Simulation summary

r2SCAN+rVV10 predicts that rock-salt HgS in Fm-3m has a density of states within about 0.4 eV of the Fermi level of 0.379 states/eV per atom.
HSE06 gives V3Cr4 in R3m a density of states within about 0.4 eV of the Fermi level of 0.546 states/eV per atom.
WC predicts that a neutral Sn vacancy (6-fold site) in SnSTe in Imma (36-atom cell) has a density of states within about 0.4 eV of the Fermi level of 0.317 states/eV per atom.
HSE06 gives Sr substituting for Y in YRuAl11 in C2/m (sublattice concentration 1/4) a density of states within about 0.4 eV of the Fermi level of 0.336 states/eV per atom.